Within r2SCAN+rVV10, MoO2Cl2 adsorbed on a full inhibitor layer of methoxytrimethylsilane (bound by SiMe3(OMe) → SiC4H11O* + ½ H2; 2.6 per nm²), less one molecule per cell, on clean Mo(110) surface (1.54 nm² supercell) is found to have a minimum adsorbate–surface Mo–Mo distance of 2.41 angstrom, a vertical distance of the precursor's Mo above the undisturbed layer's highest heavy atom of -3.0 angstrom and a Bader charge of the adsorbate of -2.36 e.